5-fold site of α-AlF₃(01-12), ligand transfer F* + TiCl4 → Cl* + TiFCl3, which hands Cl to a top Al atom (originally bonded to 5 F; already with 1 Cl in place of as many F), 1.92 nm² surface cell
functional: r2SCAN+rVV10
zero-point correction to the adsorption energy before reaction: 0.04 eV

the reactant complex of the gas-phase abstraction Ir(acac)3 + OH → Ir(CH3C(O)CHC(CH2)O)(acac)2 + H2O, doublet; acac: acetylacetonate
functional: ωB97M-V//ωB97X-D3(BJ)
remark: not checked against measurements
enthalpy at 298 K with respect to the infinitely separated reactants: -40.0 kJ mol⁻¹

cubic OsSi [Pm-3m], isolated [111] nanowire with a diameter of 0.44 nm, made, Os₃Si₃ per period, 6 atoms in total
functional: PBEsol on rescaled r2SCAN geometries
density of states at the Fermi level: 1.29 states/(eV atom)

isolated Ni adatom at the B-type step (triangular microfacet) on Pt(111)
functional: transition-state theory on PBEsol
remark: the same calculation in r2SCAN+rVV10 missed its lab check on barriers; the prefactor is assumed, and may be tenfold off
Γ_ex per path for step descent at 25 °C: 4.8 s⁻¹
Γ_ex per path for step descent at 100 °C: 1100 s⁻¹
Γ_ex per path for step descent at 250 °C: 570000 s⁻¹
Γ_ex per path for step descent at 400 °C: 1.8e+07 s⁻¹

rhombohedral TiBaO₃, Si_O
functional: DFT-r2SCAN
remark: this charge state isn't settled
net atomic charge of Si from Bader analysis, defect charge state -2: -0.82 e

clean (-111) face of ZrO₂ in the monoclinic phase, C atom (bonded to 3 H and Ga, and to Zr of the surface) of intact adsorbed GaMe3, surface coverage 0.75 nm⁻²
functional: r2SCAN on r2SCAN+rVV10 geometries
Bader charge on C in the ground state: -0.55 e
final-state partial charge on C from Bader analysis, including the charge of the core hole: -1.29 e
change in adsorbate Bader electron population from the ground state to the core-hole state (overestimates electron transfer): 0.15

CH₃ adsorbed on Al-terminated Al₃Ta(110) precovered with 5.7 I per nm², surface cell area 1.4 nm²
functional: optB88-vdW//rev-vdW-DF2
remark: the same calculation in rev-vdW-DF2 missed its lab check on clean surfaces; the layer rearranges into a higher form than its reference, and a lower one may exist
E_ad (negative = bound): -1.65 eV
change in adsorption energy relative to the clean surface (positive = weaker binding): 0.49 eV

slab of Si(110) whose top-layer atoms are each capped with one H, etch step (*Si)Si(OH)3 + H2O(g) + H2O(g) → *SiH + H2O(g) + Si(OH)4(g) (H2O breaking the last Si-Si back bond, with a second H2O as the proton's relay; once the site has reacted with 2 H2O), 1.25 nm² surface cell
functional: HSE06-D3(BJ)//r2SCAN+rVV10 with a CCSD(T) cluster correction
remark: r2SCAN+rVV10 missed its lab check on barriers; a lower path may exist; in some methods the barrier is that of a needless saddle; the relay never takes the proton
barrier height referenced to an intermediate: 1.42 eV
transition-state energy minus the sum of the isolated reactant energies: 0.45 eV
overall energy barrier (largest increase from any state to a subsequent one, including desorption): 1.42 eV